Computed values

According to WC, Ag substituting for Ge in thortveitite-type Sc2Ge2O7 [C2/m] (1 in 6) has a net magnetic moment of the simulation cell (spin only) of 1 μB and a maximum spin magnetic moment on a single atom of 0.519 μB.
At the AM05 level, lead on the bismuth site in MoBiF₆ [R3̄] (1 in 4) shows a net magnetic moment of the simulation cell (spin only) of 11 μB and a maximum spin magnetic moment on a single atom of 2.528 μB.
At the DFT (r2SCAN) level, Ru substituting for Y in rock-salt YN [Fm-3m] (1 in 16) shows a net magnetic moment of the simulation cell (spin only) of 1 μB and a maximum spin magnetic moment on a single atom of 0.620 μB.
At the DFT (PBEsol) level, a neutral N vacancy (site 4 of 8) in Sc2InAl5N8 [Pm] (32-atom cell) (remark: doubtful) shows a net magnetic moment of the simulation cell (spin only) of 0.500 μB and a maximum spin magnetic moment on a single atom of 0.062 μB.